Simulation summary

We ran rev-vdW-DF2 on the band of the Si-O stretch of O bonded to C and Si (mixed with the O-C stretch of CH3 bonded to O; motion of the slab's own bonds; 8 modes per cell) on (101) facet of SiO2 (α-cristobalite) terminated by OCH3 at an areal density of 4.9 nm⁻² (1.6 nm² cell) (remark: such values missed their lab check in r2SCAN+rVV10; less sure, as it couples to atoms that were held) and found that its intensity-weighted ⟨ν̃_harm⟩ is 806 cm⁻¹. When an isolated Zr adatom at the A-type step (square microfacet) of Pt(111) is calculated with transition-state theory on r2SCAN+rVV10 with PBEsol's prefactor (remark: this method missed its lab check on barriers; the adatom is metastable, as it's lower once it enters or rearranges the surface; the program warned about an electronic state; the slab's magnetism may be an artefact), the hopping rate per path for step descent at 25 °C is 0.00011 s⁻¹, the hopping rate per path for step descent at 100 °C is 0.21 s⁻¹, the hopping rate per path for step descent at 250 °C is 1200 s⁻¹ and the hopping rate per path for step descent at 400 °C is 140000 s⁻¹. When t-phase Hf0.75Zr0.25O2 (space group P42/nmc) with 6.25 cation% Ge (stress-free, one quasi-random Hf23Zr7Ge2O64 cell) is calculated with r2SCAN+rVV10, the effective coordination number of oxygen is 3.0 and the mean bond length around O is 2.094 Å. When the reaction Al(CH3CH(CH2)CH3)2(CH3)* → Al(CH3CH(CH2)CH3)2* + CH3* on Al-terminated D023-ZrAl3(110) is calculated with r2SCAN+rVV10//rev-vdW-DF2 (remark: this method puts whole depositions too far uphill), the ΔE_r (each adsorbed species calculated separately) is 0.01 eV. We ran r2SCAN on an O atom (bonded to 2 Ga and 1 Zn; to 3 Ga and 1 Zn without the defect; 2.79 Å from the defect) at an O vacancy with one H 3.9 Å away (charge -1; as H on metal; the missing O was bonded to 1 In and 2 Ga; the metals nearest to the vacant site are In at 1.4 Å, Ga at 1.7 Å, Zn at 2.2 Å, Ga at 2.8 Å and Zn at 3.6 Å) in amorphous 1:2:1 indium-gallium-zinc oxide (remark: such values missed their lab check; a learned potential made the glass; metals trap two of the electrons, and in HSE06 such forms are almost never as stable as charge +1) and found that its ¹⁷O quadrupole coupling constant (C_Q) is 4.67 MHz and its quadrupolar asymmetry parameter η_Q is 0.36. When the removal of one surface atom as Ge(g) on initially bare Si0.5Ge0.5(100)-p(2×2) with buckled dimers after adsorption of 9.8 O per nm² (1.23 nm² cell) is calculated with rev-vdW-DF2//r2SCAN+rVV10 (remark: not checked against measurements; a rebuilt layer, which a real surface needn't reach; an upper bound; one random arrangement of the alloy), the removal energy at the easiest site found, with any ligands taken from the surface is 6.12 eV. We ran rev-vdW-DF2 on the transition state for diffusion of H into the Mo/Si-terminated tetragonal MoSi2(110) surface (1.9 H atoms/nm², between its most stable site on the surface and that up to 2.15 Å deep) and found that its H height above the topmost atoms of the clean surface is -0.19 Å, its r(H–nearest Si) is 1.66 Å, its r(H–nearest Mo) is 1.70 Å and its q_Bader(H) is -0.62 e. When gaseous W(CO)4(NMe3) (name: tetracarbonyl(trimethylamine)tungsten) is calculated with ωB97M-V//ωB97X-D3(BJ) (remark: not checked against measurements; far from the other functionals), the adiabatic ionization energy (rearranged cation) is 6.80 eV. We ran LDA on Be/Zr co-substituted wurtzite AlN with cation-site fractions of 16.7% Be and 16.7% Zr (stress-free, one quasi-random Al32Be8Zr8N48 cell, lowest unconstrained path found for polarization reversal in 48 formula units) (remark: not checked against measurements) and found that its polarization reversal barrier is 40.4 meV per formula unit. We ran HSE06 on a vanadium dopant on a titanium site in antiferrodistortive STO (charge -1, spin 1, about C1 symmetry, nucleus: Ti with 6 O at 1.85 to 2.04 Å, 3.87 Å from the atom with the most spin) (remark: hardly checked against measurements for such a metal; some of the distortion may be the host's own) and found that its A_iso(⁴⁷Ti) is 1.21 MHz and its dipolar hyperfine constant T for ⁴⁷Ti (A∥ = a_iso + 2T) is -0.11 MHz. When substitutional Sc on the Hf site in freestanding 1T-HfS2 monolayer is calculated with HSE06 (remark: depends on the cell's size; not checked against measurements), the formation energy when neutral (from hcp Sc and hcp Hf) is 1.04 eV. When the reaction NiCp2* → Ni(Cp)* + (Cp)* on Ni/Si-terminated NiSi(111) precovered with 1.3 (Cp) per nm² (1.54 nm² cell) is calculated with RPBE//rev-vdW-DF2 (remark: the saddle is mainly another motion than the bond's breaking; the clean surface's value is doubtful), the change in apparent activation energy relative to the clean surface, both measured from the gas phase is 0.01 eV. When the solute Cu on the (111) surface of cobalt (space group Fm-3m, #225) (unreconstructed, with the B step (close-packed, with a triangular microfacet), on the vicinal (332) surface with terraces 11.3 Å wide, one Cu per 7.3 Å of step, relative to Cu in place of a top-layer Co atom in the terrace's middle) is calculated with RPBE on rescaled PBEsol geometries (remark: not checked against measurements), the substitutional site energy at a step-edge Co position is -0.25 eV, the substitutional site energy at a surface-layer Co position at the step bottom is 0.23 eV, the E_site (solute adatom attached to the step, μ_Co = E_bulk per atom) is -0.04 eV and the site energy of the solute adsorbed on the terrace, with a bulk reservoir for the extra cobalt atom is 0.37 eV. We ran r2SCAN on r2SCAN+rVV10 geometries on intact adsorbed AlMe3 on hydroxylated anatase TiO2(001), with 4.7 terminal OH per nm² (coverage 0.78 per nm²) (remark: the real surface's full reconstruction is left out; at best metastable, as a reacted form is lower) and found that its adsorbate-induced vacuum level shift relative to the adsorbate-free surface is 0.28 eV. When the elementary step SiH3N(CH3)2* ⟶ N(CH3)2* + SiH3* on NbSi2(10-12) (Si termination) precovered with 3.9 CH3O/nm² (1.53 nm² cell) is calculated with harmonic transition-state theory on RPBE//rev-vdW-DF2 (remark: only an estimate, as no saddle converged; may be too fast, as any rise to the separated fragments isn't counted; further bonds break past the saddle), the log10 of the reactive sticking coefficient at 300 °C, neglecting site blocking by the layer is -9.0. We ran DD-PBE0 on HSE06 geometries on the carbon-sulfur pair (C_N–S_N) in wurtzite aluminum nitride (space group P6_3mc, #186) (charge +1, spin 1/2, about Cs symmetry, nucleus: N with 4 Al at 1.87 to 1.90 Å, 3.07 Å from the atom with the most spin, mean of 2 alike) and found that its ¹⁴N Fermi contact hyperfine constant is 5.14 MHz, its ¹⁴N anisotropic hyperfine constant b (A∥ = a + 2b) is 2.33 MHz, its ¹⁴N quadrupole coupling constant e²qQ/h is -0.14 MHz and its atomic spin population (Voronoi partitioning) is 0.041 electrons.